Formula	Case	Method	Remark	Result
reconstructed bare monoclinic HfO2(001) with O then replaced by S at 2.8 per nm²	recoil ejection of HfS from the surface, outward normal kick, whole HfS moiety with shared ligands, anchored by 4 Hf-O, 1 Hf-S and 1 S-Hf bonds, Hf 1.16 Å below the highest atom, 1.06 nm² cell, 0 K	r²SCAN molecular dynamics	not checked against measurements; may be off, as the trajectory didn't conserve energy well; a weaker kick sends it skimming sideways, and might free it in the end; the threshold for a recoil of one of its atoms alone could be quite different	threshold recoil energy for ejection of Hf as HfOS 17.6 eV
initially bare W(110), then modified (added O: 1.2 per nm²)	recoil ejection of WO from the surface, kick along the outward normal to the group WO as a whole with ligands that it shared with its neighbours, which has 10 W-W and 2 O-W bonds to the surface and whose W lies 1.16 Å below the highest atom, 0.85 nm² cell at 0 K	r²SCAN molecular dynamics	this method missed its lab check on differences between elements' cohesive energies; the threshold for a recoil of one of its atoms alone could be quite different	threshold recoil energy (at which the W leaves as W) 11.3 eV
Ru(0001), with a quarter layer of O in hcp hollows (2×2)	recoil ejection of Ru from the surface, Ru launched straight out along the surface normal, 9×Ru-Ru bonds, 1.23 Å under the highest atom, A = 1.01 nm², T = 0 K	r²SCAN molecular dynamics	this method missed its lab check on differences between elements' cohesive energies	E_th for recoil ejection 7.70 eV; threshold recoil energy divided by the unrelaxed removal energy 1.03
HF/Ge(100) at a coverage of 3.1 HF per nm² (starting from the clean p(2×2) buckled-dimer surface)	recoil ejection of F from the surface, fluorine at the very top of the slab, attached through 1 F–Ge bond, recoiling perpendicularly outward, 0 K, 1.28 nm² cell	r²SCAN molecular dynamics	this method missed its lab check on differences between elements' cohesive energies	E_th for recoil ejection 5.12 eV; threshold recoil energy divided by the unrelaxed removal energy 1.06
2×1 reconstructed Si0.5Ge0.5(100) surface, each dimer atom bearing one H, with O added at a density of 19.6 per square nanometre	recoil ejection of H from the surface, outward normal impulse on the hydrogen atom, bound to 1 surface oxygen atom and recessed 0.63 Å from the highest atom, 1.22 nm² simulation cell at 0 K	r²SCAN molecular dynamics	not checked against measurements	E_th for recoil ejection 5.52 eV; threshold recoil energy divided by the unrelaxed removal energy 1.06
α-Al2O3(0001), clean to start with, with oxygen replaced by 2 fluorine atoms at 0.7 per nm²	recoil ejection of F from the surface, F knocked outward at 0° to the surface normal, starting 2.33 Å below the highest atom, 3 F-Al bonds to the substrate, 1.37 nm² supercell at 0 K	r²SCAN molecular dynamics	not checked against measurements	E_th for recoil ejection 14.7 eV; threshold recoil energy divided by the unrelaxed removal energy 1.86
fully H-terminated Si(111) surface dosed with a further 10.4 H atoms per nm²	recoil ejection of H from the surface, hydrogen at the very top of the slab, attached through 1 H–Si bond, recoiling perpendicularly outward, 0 K, 1.15 nm² cell	r²SCAN molecular dynamics	this method missed its lab check on differences between elements' cohesive energies	E_th for recoil ejection 3.71 eV; threshold recoil energy divided by the unrelaxed removal energy 1.01
AlN(10-10) surface without adsorbates	recoil ejection of Al from the surface, Al atom held by 3 Al-N bonds to the surface, 0.21 Å below the outermost atom, recoil direction 50° from the outward normal with random open azimuth, 0.93 nm² cell, 0 K	r²SCAN molecular dynamics	not checked against measurements; it probably has to squeeze past another atom; a weaker kick sends it skimming sideways, and might free it in the end	E_th for recoil ejection 22.2 eV; threshold recoil energy divided by the unrelaxed removal energy 1.89